First-principles data

r²SCAN, static, by perturbation theory run on NbSI2 in C2 finished: powder-averaged static d = 31.21 pm/V, largest static d for like polarisations = 51.96 pm/V
r²SCAN, static, by perturbation theory run on NbWONI₄ in P1 finished: powder-averaged static d = 25.98 pm/V, largest static d for like polarisations = 53.40 pm/V